DFT results

When the point defect H_i in strontium magnesium fluoride in Cmc21 is calculated with r2SCAN with HSE06 band edges, the transition level above valence band (+1/-1) is 6.30 eV and the transition level below conduction band (+1/-1) is 2.83 eV.
We ran r2SCAN with HSE06 band edges on the point defect Be_B in Sr2Sc2(B2O5)(BO3)2 in P-1 (site 2i at 0.15 0.84 0.9) (remark: further charges may be stable) and found that its transition level above valence band (0/-1) is 1.25 eV and its transition level below conduction band (0/-1) is 5.22 eV.
When C on O's site next to interstitial Li in monoclinic HfO2 in P21/c is calculated with HSE (remark: at or just beyond a band edge in HSE06), the transition level above valence band (-1/-3) is 5.86 eV and the transition level below conduction band (-1/-3) is -0.17 eV.
We ran HSE on the point defect N_i in ScWN3 in P21/m (remark: further charges may be stable) and found that its transition level above valence band (+3/+1) is 1.01 eV, its transition level below conduction band (+3/+1) is 1.58 eV, its transition level above valence band (+1/0) is 1.58 eV, its transition level below conduction band (+1/0) is 1.00 eV, its transition level above valence band (0/-1) is 2.36 eV and its transition level below conduction band (0/-1) is 0.22 eV.
We ran r2SCAN with HSE06 band edges on the point defect Si_Ga in orthorhombic silver gallium sulfide and found that its transition level above valence band (+1/0) is 2.35 eV and its transition level below conduction band (+1/0) is 0.03 eV.
We ran DD-RSH-CAM on the point defect Va_Cu in ordered CuGaTe1.5S0.5 in C2 and found that its transition level above valence band (0/-1) is 0.04 eV and its transition level below conduction band (0/-1) is 1.77 eV.
We ran HSE on the point defect Va_Br in Li2MgBr4 in Cmmm (site 4g at 0.26 0 0) (remark: further charges may be stable) and found that its transition level above valence band (+1/-1) is 4.50 eV and its transition level below conduction band (+1/-1) is 1.31 eV.
We ran r2SCAN with HSE06 band edges on the point defect O_i in monazite-type bismuth phosphate in P21/c (remark: further charges may be stable) and found that its transition level above valence band (+2/0) is 1.04 eV, its transition level below conduction band (+2/0) is 4.29 eV, its transition level above valence band (0/-2) is 2.70 eV and its transition level below conduction band (0/-2) is 2.63 eV.
We ran r2SCAN with HSE06 band edges on the point defect O_N in Zn2Sn2As3N in C2 and found that its transition level above valence band (+1/0) is 0.28 eV and its transition level below conduction band (+1/0) is 0.00 eV.
We ran r2SCAN+rVV10 with HSE06 band edges on the point defect H_i in NaPrTe2 in Fd-3m (remark: 4f levels left out) and found that its transition level above valence band (+1/-1) is 0.76 eV and its transition level below conduction band (+1/-1) is 0.87 eV.
We ran r2SCAN+rVV10 with HSE06 band edges on O on Bi's site in Sr3BiN in Pm-3m and found that its transition level above valence band (+1/0) is 0.49 eV and its transition level below conduction band (+1/0) is 0.43 eV.
We ran HSE on the point defect Li_i in half-Heusler LiAlGe and found that its transition level above valence band (+1/0) is 0.40 eV and its transition level below conduction band (+1/0) is 0.01 eV.
When the point defect Va_O in Na14Cd2O9 in P-3 (site 1a at 0 0 0) is calculated with DD-RSH-CAM (remark: further charges may be stable), the transition level above valence band (+2/+1) is 2.84 eV, the transition level below conduction band (+2/+1) is 2.03 eV, the transition level above valence band (+1/0) is 3.88 eV and the transition level below conduction band (+1/0) is 0.99 eV.
We ran r2SCAN with HSE06 band edges on the point defect Mg_Al in dicalcium aluminate in Fmmm (site 8g at 0.32 0 0) (remark: further charges may be stable) and found that its transition level above valence band (0/-1) is 0.80 eV and its transition level below conduction band (0/-1) is 4.36 eV.
We ran r2SCAN+rVV10 with HSE06 band edges on the point defect Va_F in pentafluorophenylsilver in Cmcm (site 8g at 0.24 0.16 0.25) (remark: further charges may be stable) and found that its transition level above valence band (+1/0) is 0.09 eV, its transition level below conduction band (+1/0) is 3.91 eV, its transition level above valence band (0/-1) is 2.84 eV and its transition level below conduction band (0/-1) is 1.15 eV.
When the point defect La_Ba in barium dititanate in Pnma is calculated with HSE (remark: further charges may be stable), the transition level above valence band (+1/0) is 4.11 eV and the transition level below conduction band (+1/0) is 0.43 eV.